| compound | symmetry | method | result |
|---|---|---|---|
| Fe5Si | P-62m | PET-OMat-S (machine-learned potential) | volume 10.7 Å³/atom |
| Co3Ir | P3m1 | PBEsol | magnetic moment 1.24 μB/atom |